Computed values

AgCu7PbN3 [Cm] (middle pair) was studied in DFT (PBE) (remark: doubtful: it includes the strain energy of another functional's geometry), where its E$_{int}$ of the pair (< 0 for attraction) equals -0.945 eV.
Within r2SCAN meta-GGA, a V$_\text{S}^{0}$ center (site 2 of 4) in trigonal Nb1 S1 Se1 [P3m1] (36-atom cell) (remark: doubtful) is found to have a density of states N(E) averaged over approximately E$_F$ ± 0.4 eV of 0.646 states/eV per atom.
A (100) slab of As1 Nb1 Si1 (about 10 Å thick, with Sn for the outermost As) was studied in DFT (PBEsol), where its density of states N(E) averaged over approximately E$_F$ ± 0.2 eV equals 0.503 states/eV per atom.
A (001) slab of cubic Cd1 O1 [Fm$\bar{3}$m] (9.4 Å film) was studied in r2SCAN meta-GGA, where its CBM depth below vacuum equals 4.76 eV.
A (001) film of TiSi2 (about 9 Å thick, with Ta for the outermost Ti) was studied in DFT (PBEsol), where its density of states N(E) averaged over approximately E$_F$ ± 0.2 eV equals 0.666 states/eV per atom.
A (110) slab of rock-salt ThS (8.0 Å film) was studied in DFT-LDA, where its surface energy equals 1.61 J m⁻².
Within DFT (PBEsol), a neutral N vacancy (next to 1 Al and 3 Y) in Y2AlN3 [R3] (24-atom cell) is found to have a total magnetization of the cell of 0.998 Bohr magnetons and a maximum site-projected spin moment of 0.131 Bohr magnetons.
The (001) surface of Co2P [Pnma] (9.8 Å film) was studied in DFT (PBE) (remark: doubtful: it includes the strain energy of another functional's geometry), where its surface energy equals 1.92 J m⁻².
A (010) slab of orthorhombic ordered W$_{0.5}$Mo$_{0.5}$ [Imma] (8.9 Å film) was studied in DFT (PBEsol), where its surface energy equals 3.36 J m⁻².
Within HSE06 hybrid DFT, trigonal As1 Ga6 P5 [P3m1] is found to have a calculated largest energy gap near the Fermi level of 1.878 eV and a calculated energy gap between occupied and unoccupied states of 1.878 eV.
Within vdW-DF, a 2D sheet of rhombohedral ordered Mo$_{0.75}$W$_{0.25}$SSe [R3m] (1 layer) (remark: doubtful) is found to have a CBM depth below vacuum of 3.81 eV.
C15 ZrCo$_2$ [Fd$\bar{3}$m] was studied in WC, where its density of states N(E) averaged over approximately E$_F$ ± 0.4 eV equals 1.273 states/eV per atom.
Within HSE06@PBE, a 2D sheet of molybdomenite (PbSeO$_3$) (1 layer) is found to have an IP of 6.82 eV.
Within DFT (PBE), a (110) slab of cubic Ag1 Al2 Pd1 [Fm$\bar{3}$m] (8.9 Å film) is found to have a work function φ of 4.49 eV.
A V$_\text{O}^{0}$ center (next to 2 Si and 1 Ti) in orthorhombic Ge1 O8 Si2 Ti1 [Immm] (36-atom cell) was studied in r2SCAN meta-GGA, where its average outward movement of the atoms coordinating the defect site equals 0.289 angstrom and its maximum host-atom displacement equals 0.380 angstrom.
A V$_\text{Si}^{0}$ center in tetragonal Nb1 P1 Si1 [P4/nmm] (24-atom cell) was studied in r2SCAN meta-GGA, where its density of states N(E) averaged over approximately E$_F$ ± 0.4 eV equals 0.311 states/eV per atom.